CaZn2F6 in P-31m, (10-11) surface; r2SCAN meta-GGA; ionization potential: 8.1 eV
tantalum heminitride in P4_2/mnm, (221) surface; r2SCAN meta-GGA; surface energy σ: 2.7 J m⁻²
BaAg2GeS4 in I222, nonmagnetic calculation; r2SCAN meta-GGA; D_calc: 4.80 g cm⁻³; cohesive energy of the solid: 3.85 eV/atom [observed: BaAg2GeS4 (tetragonal, I-42m): density 4.898 g/cm³ (calculated from X-ray cell)]
Ba5Sb2O2 in Pnma; the study of doping limits (r2SCAN, against HSE06's band edges); p-type doping limit relative to the valence band maximum: 0.43 eV; n-type doping limit below the conduction band minimum: -0.16 eV
ZrOsSi in Pnma, (001) surface; r2SCAN meta-GGA; electron work function: 3.1 eV
Pd3Te2 in Cmcm, (110) surface; r2SCAN meta-GGA; surface energy σ: 0.5 J m⁻²
periclase (magnesium monoxide); r2SCAN+U+rVV10; D_calc: 3.62 g cm⁻³ [observed: density 3.58 g/cm³ (magnesia)]
MgZn15V16O48 in P1; r2SCAN+U; bulk modulus K: 164 GPa
K3I2Br in P-3m1; r2SCAN meta-GGA; energy of the self-trapped hole level above the valence band maximum: 2.27 eV; hole self-trapping energy: 0.712 eV
Y2Cu7 in R-3m; r2SCAN meta-GGA; enthalpy of formation: -0.2 eV/atom
CdZn3Te4 in P-43m, atoms: as cut; G₀W₀@r2SCAN; bandgap calculated with G0W0: 2.28 eV
ZnGeAsP in I2_12_12_1; r2SCAN+rVV10; bulk modulus K: 80 GPa
La4Ti3O12 in R-3; an optimally tuned hybrid (PBE-based, with a spin-orbit correction); calculated optimally tuned hybrid-functional separation between the lowest direct gap and the fundamental gap: 0.00 eV
triclinic rubidium niobate; r2SCAN meta-GGA; enthalpy of formation: -2.7 eV/atom
Gd3YV4O16 in C222; r2SCAN+U; enthalpy of formation: -3.2 eV/atom
Cu2MgSiTe4 in I-42m; r2SCAN+rVV10; V/N: 27 A^3/atom
ZnTiN2 in I-42d, elements: metals; r2SCAN meta-GGA; formation energy of the most stable exchange antisite pair: 0.94 eV
NdPa2O6 in P-3m1; HSE06 hybrid DFT (remark: 4f moments left out; the magnetic order is undecided); highest magnetic moment on any atom: 0.71 μ_B; Js: 0.09 T
digallium trisulfide in R-3m, (0001) surface; r2SCAN+rVV10; ionization potential: 6.9 eV
Fe5Al6 in Immm, (100) surface; r2SCAN meta-GGA; surface energy σ: 1.7 J m⁻²
NaBa16Cu31O32 in C2/m, (010) surface; r2SCAN meta-GGA (remark: may be polar); surface energy σ: 0.7 J m⁻²
MgZrIn2 in I4/mmm; r2SCAN+rVV10; magnetization M: 0.0 μB per atom
CdTi4N3 in P6_3/mmc, (10-11) surface; r2SCAN meta-GGA; surface energy σ: 1.9 J m⁻²
Ta2NiRh5 in Pbam; r2SCAN meta-GGA; electrical resistivity due to phonon scattering at 300 K in the direction of highest conductivity, calculated with r²SCAN: 18.83 μΩ-cm; resistivity anisotropy ρ_max/ρ_min (r2SCAN): 1.07; electrical resistivity due to phonon scattering at 77 K, calculated with Ziman's formula and the r2SCAN functional: 2.58 μΩ-cm; temperature coefficient of the phonon-limited resistivity at 300 K in r2SCAN: 0.369 % per K; Drude momentum relaxation time at T = 300 K calculated with r²SCAN: 16.0 fs; plasma energy ħω_p (r2SCAN): 3.96 eV